DFT results

| Formula | Space group | Case | Theory | Remark | Result |
|---|---|---|---|---|---|
| Ga$_6$AlPSb$_6$ | Imm2, orthorhombic | - | HSE06 | - | V/N 27.6 A^3/atom |
| VMn$_2$Ge | P4/mmm, tetragonal | -2.4% biaxial strain parallel to (100) | AM05 | - | calculated band-gap energy 0.00 eV |
| Re$_3$Se$_2$Te$_4$ | P$\bar{6}$m2, hexagonal | - | LDA | doubtful: it includes the strain energy of another functional's geometry | formation enthalpy 0.25 eV per atom |
| Ag$_2$CuPS$_4$ | I$\bar{4}$2m, tetragonal | - | MACE-MPA-0 (machine-learned potential) | without LO-TO splitting | highest-frequency Γ mode without LO–TO splitting 434 cm^-1 |
| Hf$_{10}$PdPt | C2/m, monoclinic | - | PBEsol | - | bulk modulus B$_0$ 124 GPa |
| ZnS | P3m1 | -1% biaxial strain in the (10-10) plane | Stillinger-Weber (force field) | - | elastic strain energy 1.298 meV atom⁻¹; avg. in-plane stress (+ = tension) -1.109 GPa |
| Hf$_4$CO | Pmmm, orthorhombic | - | r2SCAN | - | density ρ 13.01 g/cm^3; average nearest-neighbour interatomic distance 2.231 angstrom; unit-cell parameter a 6.572 angstrom; unit cell dimension b 7.588 angstrom; c-axis length 7.595 angstrom |
| CuZnTe2 | P3m1 | - | PBEsol | - | N(E) within ~0.2 eV of E$_F$ 0.486 states/eV per atom; ⟨v$_F$⟩ 4.829 10⁵ m/s |